Computed values

Calculations on the (11-20) surface of PdAuCuSn2 in P3m1 (8.8 Å film) with r2SCAN meta-GGA yield a mean NN distance of 2.662 angstrom, a slab thickness between the outermost nuclei of 7.171 angstrom and a shortest interatomic distance of 2.560 angstrom. Calculations on AgPdSr$_2$(010) surface in P2$_1$/m, #11 (9.2 Å thin film) with r2SCAN meta-GGA yield a mean NN distance of 2.931 angstrom, a slab thickness between the outermost nuclei of 6.895 angstrom and a shortest interatomic distance of 2.737 angstrom. Calculations on a sheet of Sn2S2SeTe in Pm (2 layers) with r2SCAN+D3(BJ) yield a mean NN distance of 2.672 angstrom, a thickness excluding van der Waals radii of 9.538 angstrom and an average spacing between neighboring layers of 6.271 angstrom. Calculations on a 2D sheet of MoS$_5$SeTa$_2$ in Cm, #8 (1 layer thick) with r2SCAN+D3(BJ) yield a mean NN distance of 2.444 angstrom, a thickness excluding van der Waals radii of 3.262 angstrom, a cell parameter a of 5.729 angstrom and a unit-cell parameter b of 9.901 angstrom.